Simulation summary

PBE gives Sc2TaNbSe6 (R3, no. 146) an atomic volume of 23 Å³/atom.

PBE gives MgCr4S8 (R3m, no. 160) (uniaxially strained by +1.5% along [11-20]) a net magnetic moment μ of 0.8 μB/atom.

PET-OMat-S (machine-learned potential) predicts that CaPb9Co2 (P6/mmm, no. 191) has an E_form of 0.1 eV per atom.

PBEsol predicts that Sn2NbTiO6 (I4mm, no. 107) (+1.5% (001) biaxial strain) has a DOS within ~0.2 eV of EF of 0.291 states/eV per atom, a strain energy Es of 3.288 meV atom⁻¹ and a mean in-plane normal stress in the tension-positive convention of 2.770 GPa.